Calculated properties

| Compound | Space group | System | Theory | Remark | Result |
|---|---|---|---|---|---|
| unsupported 6-cation-layer Hf$_{0.5}$Zr$_{0.5}$O$_2$ (001) slab cleaved from the monoclinic P21/c phase | - | alternating planes of hafnium and zirconium, uptake of 1 NH$_3$ per 27 Å² cell on each face | r2SCAN+rVV10 | the same calculation in HSE06 missed its lab check; sensitive to the arrangement of H; the k-mesh can miss a band edge | ionisation energy I from bulk E$_v$ at the face with higher E$_{vac}$ 6.58 eV; ionisation energy from the bulk band edge (face with the lower vacuum level) 6.43 eV |
| Ga_Hf defect near the interface between amorphous HfO$_2$ and the amorphous InGaZn$_4$O$_7$ beneath it | - | interface 1, depth 3.8 Å into a-HfO$_2$, 7 oxygen neighbors | HSE06 | one site in one model; a metastable level; includes a wider rearrangement of the stack; not converged with the cell's size; its depth differs with its charge; this method missed its lab check; includes rebonding | mass-weighted distortion ΔQ (+1/0) 17.6 amu^½ Å |
| the gas-phase reaction Al(CH3CH(CH3)O)(CH3)2 + cyclo[OSiH2OSiH2OSiH2OSiH2] → Al(OSiH2OSiH2OSiH2OSiH2CH3)(CH3CH(CH3)O)(CH3) | - | second reactant: a molecular model of a siloxane ring of four Si; surface modeled: silica | transition-state theory with Eckart tunneling on PBE0-D3(BJ)//ωB97X-D3(BJ) | not checked against measurements | decadic logarithm of the reaction rate constant in cm³ per molecule per second at 100 °C in the high-pressure limit -21.2; decadic logarithm of the reaction rate constant in cm³ per molecule per second at 200 °C in the high-pressure limit -20.5; decadic logarithm of the reaction rate constant in cm³ per molecule per second at 300 °C in the high-pressure limit -19.9; decadic logarithm of the reaction rate constant in cm³ per molecule per second at 400 °C in the high-pressure limit -19.5 |
| reaction star-C4* → CCC* + C* on Si-terminated IrSi(011) (axes b < a < c) | - | star-C4: three bare carbon atoms around a fourth | harmonic transition-state theory on optB88-vdW//rev-vdW-DF2 | the same calculation in rev-vdW-DF2 missed its lab check on barriers | log10 k$_f$(200 °C) in s⁻¹ 1.5; log10 k$_f$(300 °C) in s⁻¹ 3.6; log10 k$_f$(400 °C) in s⁻¹ 5.1; log10 of the reverse reaction rate per site in s⁻¹ at unit coverages and 300 °C 6.1 |
| SiO$_2$ (amorphous, dried, strained exposed Si, 1.4 free OH/nm²) | - | MoCl5 adsorbed on a full inhibitor layer of (dimethylamino)trimethylsilane (bound by SiMe3(NMe2) → SiC3H9* + C2H6N*; 0.7 per nm²), 1.45 nm² of surface per supercell | r2SCAN+rVV10 | one patch of a glass that a learned potential made; the slab has a lower form | d(Cl_ads–H_surf), shortest 2.48 Å; elevation of the precursor's Mo above the highest non-hydrogen atom of the undisturbed layer -0.7 Å; net Bader charge on the adsorbed molecule -0.19 e |
| rhombohedral aluminium fluoride | - | interstitial Ti atom | HSE06 | a lower state may be missing; less sure for a partly filled d or f shell; the host's gap may be too narrow; this method missed its lab check | (0/−) acceptor level above the valence band 9.06 eV; (0/−) acceptor level below the conduction band 1.47 eV; (−/2−) double acceptor level above the valence band 10.00 eV; (−/2−) double acceptor level below the conduction band 0.54 eV |
| baddeleyite-type hafnia | - | O–O complex (O$_\text{i}$–O$_\text{i}$), charge -1, spin 1/2, about C1 symmetry, nucleus: O with 3 Hf at 2.03 to 2.11 Å and 1 O at 2.27 Å, 2.27 Å from the atom with the most spin | r2SCAN on HSE06 geometries | this charge is never the stable one; in a test radical the isotropic part was over 25% off the all-electron value | isotropic ¹⁷O hyperfine constant A$_{iso}$ -4.15 MHz; ¹⁷O dipolar hyperfine coupling T (A∥ = a$_{iso}$ + 2T) -5.56 MHz |
| reaction [SnF(H$_2$O)$_5$]³⁺ + F⁻ ⇌ [SnF$_2$(H$_2$O)$_4$]²⁺ + H$_2$O in aqueous solution | - | - | ωB97M-V/C-PCM//B3LYP-D4 with no outer waters | the same calculation in ωB97M-V/SMD missed its lab check | log10 of the stability constant at 25 °C 38.7 |
| 4H-silicon carbide | P6$_3$mc | F–F complex (F$_\text{i}$–F$_\text{i}$), charge-state-specific ground-state geometry | r2SCAN | the pair may not be bound; not checked against measurements | (0/2−) transition level above the valence band 1.58 eV; dε(0/-2)/dP, referenced to the VBM 3 meV/GPa; ∂(E$_{CBM}$ − ε(0/-2))/∂P -1 meV/GPa |
| isolated neutral Ca–Tc atom pair | - | head-on approach along the lowest potential curve found, at the stated c.m. energy | scalar-relativistic MP2 | not checked against measurements; far from CCSD(T), as second order isn't enough | distance of closest approach at 10 eV 1.490 Å |
| O(2×2)/Ru(0001) surface with hcp-site O at 1/4 ML coverage | - | surface O atom (bonded to 3 Ru, and to Zr of the adsorbate; 0.1 Å above the adsorbate-free surface's top heavy atom) beside intact adsorbed Zr(NMe2)4, adsorbed at an areal density of 0.99/nm² | RPBE ΔSCF on r2SCAN+rVV10 geometries | its lab check passed, but had no case like this | BE(O 1s) relative to the Fermi edge with single-line experimental calibration 530.46 eV |
| (2×1) oxygen-covered Mo(110) surface (½ ML in threefold sites) | - | reaction BuSH → SBu* + H* (by S-H scission, on the surface's metal atoms; BuSH = butanethiol), 1.12 nm² of surface per supercell | r2SCAN+rVV10 | not checked against measurements | E(adsorbed products) − E(separated reactants), with the surface annealed -2.52 eV |
| cubic boron nitride | - | Ta on the B site, N$_{defect}$ = 1e20 cm^-3, charge state +2, free-carrier scattering omitted | PBEsol (partly with r2SCAN force constants) + T-matrix and Boltzmann transport | the same calculation in r2SCAN missed its lab check on dopants that give free carriers; from a small supercell, whose images affect the defect strongly | κ$_L$ (300 K, defect mass perturbation only) 324 W/m·K |
| hydroxylated m-ZrO$_2$(-111) slab carrying 4.5 bridging OH per nm² | - | reaction Hf(OtBu)4 → Hf(OtBu)3* + OtBu* (Hf(OtBu)4 = tetrakis(tert-butoxo)hafnium), at a gas pressure of 10 Pa, in a 1.33 nm² simulation cell | transition-state theory on optB88-vdW//r2SCAN+rVV10 | r2SCAN+rVV10 missed its lab check on sticking probabilities; a lower path may exist; crowded by its periodic images; includes a rearrangement of the surface; the saddle may be that of another motion; with estimated vibrations | log10 of the first-order rate constant for reaction of the adsorbed species, in s⁻¹, at 250 °C 3.6 |
| gas-phase ion-pair formation e⁻ + ZnH(SiMe3) → Zn(SiMe3)⁺ + H⁻ + e⁻ | - | - | r2SCAN-D4//ωB97X-D3(BJ) | not checked against measurements | thermodynamic threshold energy at 0 K 8.49 eV |
| tungsten | Im-3m | migration of the Cl interstitial | r2SCAN | not checked against measurements | activation barrier for 3D migration neglecting zero-point vibrational energy 0.18 eV; E$_m$ (3D diffusion, with ZPE) 0.16 eV |